Simulation summary

Gd,Ti-codoped polar orthorhombic (Pca2_1) Hf0.5Zr0.5O2 with Gd on 6.25% and Ti on 3.12% of the cation sites and compensating vacancies on 1.56% of the O sites, stress-free, one quasi-random Zr15Hf14Gd2TiO63 cell, uniform polarization reversal with oxygen crossing the cation planes, through Pbcm
functional: LDA
remark: not checked against measurements
polarisation switching barrier: 137.9 meV per formula unit
energy of the switched state referenced to the as-built state, dopants staying on the same sites: 8.4 meV per formula unit
half of the polarisation reversal 2P_s along the c-axis: 67.4 μC/cm²

zinc-blende InAs (F-43m), Fe on In's site, neutral, 5 unpaired electrons, 1e20 defects/cm³
functional: r2SCAN + T-matrix and Boltzmann transport
remark: this method missed its lab check; leaves out scattering by the defect's spin or reorientation; the host's gap nearly or wholly closes in this functional
lattice thermal conductivity at 300 K with a boundary scattering length of 20 nm: 2.93 W/(m K)
lattice thermal conductivity at 300 K with a boundary scattering length of 100 nm: 6.23 W/(m K)
lattice thermal conductivity at 300 K with a boundary scattering length of 1000 nm: 12.5 W/(m K)

clean Cu(111) surface, bis(ethylcyclopentadienyl)ruthenium adsorbed on a full inhibitor layer of methanesulfonic acid (bound by MeSO3H → CH3SO3* + ½ H2; 5.4 per nm²), less one molecule per cell,, 1.48 nm² cell
functional: rev-vdW-DF2//r2SCAN+rVV10
remark: not checked against measurements; the reference layer relaxed to a lower form
molecular ΔE_ads (negative for binding): -0.72 eV

gas-phase dissociative ionization e⁻ + SiMe2(OH)2 → SiMe(OH)2 + CH3⁺ + 2 e⁻
functional: PBE0-D3(BJ)//ωB97X-D3(BJ)
remark: not checked against measurements
thermodynamic threshold (T = 0 K): 13.89 eV

H-terminated Si(100)-(2×1) (one H per dimer atom), band of the bend of CH bonded to two C and Ru (mixed with the C-C stretch of CH bonded to two C and Ru; the 4th highest in wavenumber of 6 such; 2 modes per cell) at the reacting site after the step Si-H* + RuCp2 → Si-Ru(C5H5)* + CpH, 1.2 nm² cell
functional: rev-vdW-DF2
remark: not checked against measurements; the product may have lower forms
I_IR per cell (E ⊥ surface): 2.9 km/mol

an isolated pair of neutral C and Re atoms, lowest electronic state found, head-on collision, by centre-of-mass energy
functional: scalar-relativistic MP2
remark: not checked against measurements; lacks spin-orbit coupling, which matters here
distance of closest approach at 1 eV: 1.301 Å
distance of closest approach at 3 eV: 1.266 Å
distance of closest approach at 10 eV: 1.178 Å
distance of closest approach at 30 eV: 1.038 Å
distance of closest approach at 100 eV: 0.838 Å

amorphous Ga2O3, O atom (bonded to 3 Ga; 2.50 Å from the defect) at an O vacancy (charge +2; the missing O was bonded to 3 Ga; nearest metals Ga at 1.8 Å, Ga at 2.2 Å, Ga at 2.4 Å, Ga at 2.4 Å and Ga at 3.2 Å)
functional: r2SCAN
remark: not checked against measurements; a learned potential made the glass; includes a lasting rearrangement of the glass; without the cell's charged background, about 0.2 eV higher per unit of positive charge; with the core hole its sign may differ
initial-state O 1s core-level binding energy shift relative to the O average in the defect-free film: -0.22 eV
O 1s binding energy shift in the initial-state approximation, relative to the same atom without the defect: 0.26 eV

neutral Y atom interacting with a neutral Rh atom in vacuum, lowest electronic state found, positive if the Rh end is positive
functional: scalar-relativistic r2SCAN
permanent dipole moment (PDM) at R = 0.3 Å: 1.51 D
permanent dipole moment (PDM) at R = 0.35 Å: 4.62 D
permanent dipole moment (PDM) at R = 0.4 Å: -1.26 D
permanent dipole moment (PDM) at R = 0.45 Å: 1.76 D
permanent dipole moment (PDM) at R = 0.5 Å: -1.36 D
permanent dipole moment (PDM) at R = 0.6 Å: -3.63 D